- ordered PbTe0.25Se0.75 (Pm-3m, #221): HSE06 hybrid DFT (remark: doubtful: it includes the strain energy of another functional's geometry) PbTe–PbSe mixing energy (Fm-3m endmembers as reference) 26.19 meV per atom
- ordered PbTe0.75Se0.25 (Pm-3m, #221): DFT (PBEsol) (remark: doubtful: the cell and its end members may not have kept one structure) PbTe–PbSe mixing energy (Fm-3m endmembers as reference) 23.94 meV per atom
- ordered PbTe0.5Se0.5 (P4/mmm, #123): MACE-MPA-0 (machine-learned potential) PbTe–PbSe mixing energy (Fm-3m endmembers as reference) 35.94 meV per atom